DFT results

formula  symmetry  system  method  remark  substitution energy [eV]
Sn2Pb5Se2Te5  #8  Na incorporated on the Pb sublattice (site 5 of 5), 1 in 15  HSE06  doubtful: it includes the strain energy of another functional's geometry  -0.54
Ti4CuGaN2  P-6m2  Mn substituting for Cu, 1 in 4  HSE06  -  -0.08
ScRbFr2F6  #225  Ti incorporated on the Sc sublattice, 1 in 4  OFR2  doubtful: it includes the strain energy of another functional's geometry  2.57
rock-salt MgSe  #225  C incorporated on the Se sublattice, 1 in 27  PBEsol  -  6.50
Pd3V2  #139  Co incorporated on the Pd sublattice (next to 4 Pd and 8 V), 1 in 15  r2SCAN  -  0.46
TlNa2SbI6  #146  Pb incorporated on the Na sublattice (site 1 of 2), 1 in 8  SevenNet-0 (machine-learned potential)  -  1.14
beta-InSe  -  Al incorporated on the Se sublattice, 1 in 16  r2SCAN+D3(BJ)  -  3.73
AgYSrSe3  #63  P incorporated on the Se sublattice (5-fold site), 1 in 18  r2SCAN-L  doubtful: it includes the strain energy of another functional's geometry  2.42
IrTiSr  #129  vanadium incorporated on the Ti sublattice, 1 in 8  PBEsol  -  0.86
Al8Hf3Sc  #156  Si incorporated on the Al sublattice (site 3 of 4), 1 in 24  LDA  doubtful: it includes the strain energy of another functional's geometry  -0.16
NaCNS  #62  P incorporated on the S sublattice, 1 in 8  LDA  doubtful: it includes the strain energy of another functional's geometry  2.55
bcc Au  -  substitutional Zr dopant, 1 in 32  r2SCAN  doubtful  -1.82
PtIr3Zr2Si4  #21  Ti incorporated on the Zr sublattice, 1 in 6  r2SCAN-L  doubtful: it includes the strain energy of another functional's geometry  1.16
TlBaAs  #156  Cd incorporated on the Tl sublattice, 1 in 9  PBEsol  -  0.40
Sn3Zr5  #193  Sb incorporated on the Sn sublattice, 1 in 12  PET-MAD-S 1.6 (machine-learned potential)  -  -0.53
NiCrCaAs2  #119  Mo incorporated on the Cr sublattice, 1 in 5  BEEF-vdW  doubtful: it includes the strain energy of another functional's geometry  0.29